LDA predicts that Co2PtPd [No. 123] (uniaxial strain ∥ [001]: +1%) has a density of states within about 0.2 eV of the Fermi level of 1.145 states/eV per atom, a spin polarisation near the Fermi level of -65.88 %, a largest spin moment on one atom of 1.851 μB, a magnetocrystalline anisotropy (positive for an easy axis) of 0.490 meV/atom, a magnetocrystalline anisotropy per volume (positive for an easy axis) of 6.276 MJ/m³ and an orbital moment of the most magnetic element of 0.100 μB.

PBEsol gives SrPd2In [No. 51] (-2% isotropic strain within the (001) plane) a density of states within about 0.2 eV of the Fermi level of 0.432 states/eV per atom, an energy relative to the unstrained cell of 8.329 meV/atom and a mean in-plane stress, positive in tension of -3.047 GPa.

HSE06 predicts that NiSiP2 [P-4m2] (+1% biaxial strain in the (001) plane) has a density of states within about 0.2 eV of the Fermi level of 0.255 states/eV per atom and a mean Fermi velocity of 7.654 10⁵ m/s.

PBEsol predicts that Hf3GaC [No. 221] has a density of states within about 0.2 eV of the Fermi level of 0.453 states/eV per atom, a shear modulus (Hill average) of 83.24 GPa, a Young's modulus (Hill average) of 212.9 GPa, an elastic constant C11 of 326.4 GPa, an elastic constant C12 of 77.80 GPa and an elastic constant C44 of 63.31 GPa.